Calculated properties

[r²SCAN] InAl2PAs2 [I-4m2], external pressure of 2 GPa: cell parameter a = 4.027 Å, unit-cell edge length c = 17.10 Å, crystallographic density Dx = 4.187 g/cm³, avg. NN distance rNN = 2.437 Å, min. As–1NN distance = 2.432 Å, d_max from As to its first coordination shell = 2.583 Å
[r²SCAN] CrCuTe4 [P2/m]: lowest Γ-point phonon frequency excluding acoustic modes (imaginary reported as negative) = 50.60 cm⁻¹